Calculated properties

At the DFT (r2SCAN) level, half-Heusler MnNiAs(1 1 0) surface (d_slab = 10.0 Å) shows a magnetization M of 1.35 μB/atom. At the HSEsol level, the manganese telluride MnTe (space group P63/mmc, No. 194) (remark: not the ground state) shows a magnetization M of 2.25 μB/atom. At the hybrid DFT (HSE06) level, a (100) slab of manganese phosphide MnP (roughly 8 angstroms thick) shows a magnetization M of 1.52 μB/atom. According to PW91, the (010) surface of CoAg2Cu (space group C2/m) (4.0 Å film) (remark: doubtful) has a magnetization M of 0.41 μB/atom.